Calculated properties

We ran r²SCAN on Ti4Rh15Sn in P4/mmm and found that its calculated band gap in the presence of spin-orbit coupling is 0.00 eV.
We ran r²SCAN on Sc$_{2}$Te in I4/mmm and found that its calculated band gap in the presence of spin-orbit coupling is 0.00 eV.
We ran r²SCAN on Ni$_{2}$RhAu in P4/mmm and found that its calculated band gap in the presence of spin-orbit coupling is 0.00 eV.
When Pt$_{4}$Cu$_{7}$Au in P$\bar{3}$m1 is calculated with r²SCAN, the calculated band gap in the presence of spin-orbit coupling is 0.00 eV.